Calculations on the decomposition of surface-bound SiCH3 to surface-bound CH3 and silicon adatom on Co(0001) with RPBE//rev-vdW-DF2 (remark: not checked against measurements) yield a reaction energy with each species adsorbed separately of 1.00 eV. Calculations on a substitutional Fe impurity at the Si site in β-Si3N4 (total magnetic moment 5 μB for q = -1 and 4 μB for q = -2) with HSE06 yield a generalised configuration coordinate offset ΔQ between the -1 and -2 charge states of 0.74 amu^½ Å and a maximum displacement of any atom between the q = -1 and q = -2 geometries of 0.07 Å. Calculations on the gas-phase reaction Hf(NMe2)3(OtBu) → Hf(NMe2)3(OH) + Me2C=CH2 with CCSD(T)//PBE0-D3(BJ) (remark: not checked against measurements) yield an enthalpy of reaction at 298 K of 74.7 kJ/mol. Calculations on the gas-phase reaction Cu(hfac)(cod) → Cu(hfac) + cod (cod: 1,5-cyclooctadiene, hfac: hexafluoroacetylacetonate) with rev-vdW-DF2//PBE0-D3(BJ) (remark: not checked against measurements) yield an enthalpy of reaction at 298 K of 191.3 kJ/mol.